First-principles data

| crystal | symmetry | system | functional | remark | result |
|---|---|---|---|---|---|
| AuPd<sub>2</sub>Si<sub>4</sub> | R-3m, #166 | neutral antisite silicon on the gold sublattice, relative to the pure elements, supercell of 28 atoms | GGA-PBEsol | - | formation enthalpy 0.63 eV |
| Sn<sub>8</sub>Co | P-62m, #189 | (10-10)-oriented surface, film thickness 13.9 Å | r²SCAN | - | E<sub>surf</sub> 0.26 J m⁻² |
| Bi3SeS3 | P21/m | - | PBEsol+D3(BJ) | doubtful | D(E) averaged from about 0.4 eV below to about 0.4 eV above E<sub>F</sub> 0.253 states/eV per atom |
| Nb<sub>2</sub>AsP | Cm, #8 | - | optB88-vdW | - | calculated HOMO-LUMO gap 0.000 eV |